Simulation summary

r2SCAN+rVV10 run on initially clean Si(100)-p(2×2) with buckled dimers after adsorption of 1.7 N atoms per nm², surface area of 1.18 nm² per cell (remark: a rebuilt layer, which a real surface needn't reach; from a provisional projection) finished: average ICOHP(N–Si) (added N bound to 3 Si, one or more of which sit over 0.6 Å above it) = -7.32 eV, N–Si bond order ⟨ICOBI⟩ for added N with 3-fold Si coordination and at least one bonded Si more than 0.6 Å above it = 0.85